Simulation summary

BaPbSn2O6 (Pmm2); MACE-MPA-0 (machine-learned potential) (remark: without LO-TO splitting); highest phonon wavenumber at q = 0 (without LO–TO splitting): 622 cm-1
In3GaSe3S (P3m1), -0.8% (0001) biaxial strain; PET-OMAD-S+D3(BJ) (machine-learned potential) (remark: without LO-TO splitting); highest phonon wavenumber at q = 0 (without LO–TO splitting): 290 cm-1
WMoTe4 (P-6m2); optB88-vdW; V/N: 26.9 Å3/atom
Be3MnCoZn3 (P-4m2); MACE-MPA-0 (machine-learned potential); C44: 98.27 GPa